{"compound": "ordered Si0.5Ge2.5N4", "space_group": "Cc, No. 9", "system": "neutral N-site vacancy (site 5 of 8), 28-atom supercell", "method": "DFT-PBEsol", "remark": "doubtful", "total magnetic moment per cell [Bohr magnetons]": 0.499, "max. atomic spin moment m_s [Bohr magnetons]": 0.046}
{"compound": "full-Heusler Co2FeSi", "system": "neutral Co-site vacancy, 32-atom supercell", "method": "revPBE", "total magnetic moment per cell [Bohr magnetons]": 39.21, "max. atomic spin moment m_s [Bohr magnetons]": 2.640}
{"compound": "ordered Mg0.5Zn0.5Se", "space_group": "P3m1, No. 156", "system": "neutral H interstitial, 36-atom supercell", "method": "DFT-PBE", "total magnetic moment per cell [Bohr magnetons]": 1, "max. atomic spin moment m_s [Bohr magnetons]": 0.402}
{"compound": "ordered Mo0.5W0.5Se2", "space_group": "P-6m2, No. 187", "system": "neutral W-site vacancy, 24-atom supercell", "method": "r2SCAN+rVV10", "remark": "doubtful: the moment doesn't fit the electron count, so bands are partly filled on this k-mesh", "total magnetic moment per cell [Bohr magnetons]": 1.861, "max. atomic spin moment m_s [Bohr magnetons]": 0.255}